Computed values

compound  symmetry  system  method  remark  result  measured
Au₂BaP₄  Fddd  -  r2SCAN+rVV10  -  calculated band gap 0.09 eV  -
ZrRb₂As₂  Ibam  gap: HSE06, wavelength: 589, thickness: 500  an independent-particle absorption spectrum (r2SCAN+rVV10, shifted to HSE06's gap)  -  calculated height of the onset of absorption above the band gap 0.14 eV; spread of the onset of absorption between polarisations 0.56 eV; absorption coefficient at 589 nm 14.44 per μm; limiting solar efficiency of a film 500 nm thick 29.3 %; refractive index at 589 nm 2.39; birefringence at 589 nm 0.780  -
TlLaF4  P4/mmm  -  r2SCAN meta-GGA  without LO-TO splitting  highest zone-center phonon frequency 370 cm⁻¹  -
SrH2  I4/mmm  -  HSE06 hybrid DFT  -  calculated least direct gap 2.69 eV; density 3.62 g/cm³; energy above competing phases 199 meV/atom  SrH2 (distorted PbCl2 type, Pnma): density 3.27 g/cm³
Sb₃AsO₂S₄  P1  scheme: MBD-FI, parts: layers  HSE06+TS (on r2SCAN+D4's structures)  -  exfoliation energy in HSE06+TS 22.7 meV/Å²  -
Si₃H₂S  C2/m  -  a calculation of effective masses (r2SCAN on HSE06+D3's structure, without spin-orbit coupling)  -  hole mass in the lightest direction 0.15 mₑ; hole mass in the heaviest direction 2.43 mₑ; holes' distance to the next band at their edge 1.28 eV; electrons' least distance to the next band, among the states near their edge 0.09 eV; holes' least distance to the next band, among the states near their edge 1.15 eV  -
CoNbP₂  Pnma  -  r2SCAN meta-GGA  -  net magnetic moment 0.00 μB per atom  -
NaRhTe2  R-3m  -  HSE06 hybrid DFT  -  calculated band gap 0.67 eV  -